Computed values

Calculations on C11H10O5 (space group P21) with r2SCAN+rVV10 yield a distance to the next valence band of 0.04 eV.
With HSE06, we obtain for Ra3Zr2S7 (space group I4/mmm) a theoretical least direct gap of 1.60 eV, a theoretical band gap with spin-orbit coupling of 1.37 eV and a theoretical least direct gap with spin-orbit coupling of 1.52 eV.